Q: What does PBEsol on HSE06 geometries give for C on O's site next to Ga on Al's site in α-Al2O3 (R-3c) (charge +1, spin 1/2, about C1 symmetry, nucleus: Al with 5 O at 1.87 to 2.01 Å and 1 C at 1.94 Å, 1.94 Å from the atom with the most spin) (remark: this charge is never the stable one; the isotropic part lacks core polarization)?
A: The isotropic ²⁷Al hyperfine coupling a is -27.3 MHz and the axial ²⁷Al hyperfine coupling b (A∥ = a + 2b) is 0.82 MHz.

Q: What does PBEsol on HSE06 geometries give for the (Zr_{Al} + V_{Al}) complex in AlN (charge -1, spin 1/2, about C1 symmetry, nucleus: Al with 4 N at 1.88 to 1.90 Å, 4.6 Å from the atom with the most spin) (remark: the isotropic part lacks core polarization)?
A: The isotropic ²⁷Al hyperfine coupling a is 5.93 MHz and the axial ²⁷Al hyperfine coupling b (A∥ = a + 2b) is 1.23 MHz.